crystal	symmetry	case	functional	remark	result	observed
Cd5S3Te2	Cm	arsenic-for-sulfur substitution (site 2 of 3), 1/9 substitution	r²SCAN+D4	doubtful: the moment doesn't fit the electron count, so bands are partly filled on this k-mesh	calculated largest gap near E_F 0.688 eV; calculated E_LUMO − E_HOMO 0.000 eV	CdS0.6Te0.4 (alloy): optical gap 1.54 eV (film, direct allowed transition, Tauc plot)
antifluorite Be2C	-	-	WC	-	electron effective mass 0.30 m0	-
BiSn4Te5 (110) surface	I4/m	21.1 Å thick film	DFT (PBEsol)	-	work function Φ 3.80 eV	-
Mn2NPY (100) surface	Cmcm	3.6 Å thick film	hybrid DFT (HSE06)	-	maximum atom-resolved spin moment 3.994 μB	-
La5Sb8Y3	R-3m	hafnium-for-yttrium substitution, 1/6 substitution	MACE-MPA-0+D3(BJ) (machine-learned potential)	-	substitution energy E_sub 1.55 eV	-
BrCs2HfI5	I4mm	strontium-for-cesium substitution, 1/8 substitution	r²SCAN+rVV10	-	substitution energy E_sub 0.87 eV	-
Mo4Se3Te5	Pm	-	r²SCAN+rVV10	-	formation enthalpy -0.45 eV per atom	-
ThAu2In	-	(110) film, about 12 Å thick, with Hg for the outermost Au	DFT (PBEsol)	doubtful	D(E) averaged from about 0.2 eV below to about 0.2 eV above E_F 0.549 states/eV per atom	-